First-principles data

## HZO (Pc), Ta_Hf-Y_Hf complex, polar orthorhombic phase, Hf and Zr in alternate (001) planes, charge +1, spin 1/2, about C1 symmetry, nucleus: O with 1 Hf at 2.03 Å, 1 Zr at 2.14 Å, 1 O at 2.33 Å and 1 Y at 2.42 Å, 2.33 Å from the atom with the most spin
HSE06 hybrid DFT results
remark: a lower, rearranged state exists
principal component of A(¹⁷O) with the smallest absolute value: 17.2 MHz
¹⁷O A-tensor eigenvalue of intermediate magnitude: 18.3 MHz
¹⁷O A-tensor eigenvalue of largest magnitude: -165 MHz
A_iso^core(¹⁷O): 52.5 MHz

## A-lanthanum oxide, Si_La-O_i complex, charge +2, spin 1/2, about Cs symmetry, nucleus: O with 1 O at 1.32 Å and 5 La at 2.58 to 3.20 Å, 1.32 Å from the atom with the most spin
HSE06 hybrid DFT results
principal component of A(¹⁷O) with the smallest absolute value: 29.5 MHz
¹⁷O A-tensor eigenvalue of intermediate magnitude: 33.5 MHz
¹⁷O A-tensor eigenvalue of largest magnitude: -161 MHz
A_iso^core(¹⁷O): 51.8 MHz

## alpha-quartz germanium dioxide (P3121), S_O center, charge +1, spin 1/2, about C1 symmetry, nucleus: O with 2 Ge at 1.74 to 1.75 Å, 2.98 Å from the atom with the most spin
HSE06 hybrid DFT results
remark: a lower, rearranged state exists
principal component of A(¹⁷O) with the smallest absolute value: -5.14 MHz
¹⁷O A-tensor eigenvalue of intermediate magnitude: -5.15 MHz
¹⁷O A-tensor eigenvalue of largest magnitude: -19.2 MHz
A_iso^core(¹⁷O): 3.66 MHz

## hafnon (hafnium silicate), Cu_Hf center, charge -2, spin 1/2, about C2v symmetry, nucleus: O with 1 Si at 1.63 Å and 2 Hf at 2.11 to 2.30 Å, 4.49 Å from the atom with the most spin, mean of 2 alike
HSE06 hybrid DFT results
principal component of A(¹⁷O) with the smallest absolute value: -1.38 MHz
¹⁷O A-tensor eigenvalue of intermediate magnitude: -1.42 MHz
¹⁷O A-tensor eigenvalue of largest magnitude: -3.56 MHz
A_iso^core(¹⁷O): 0.46 MHz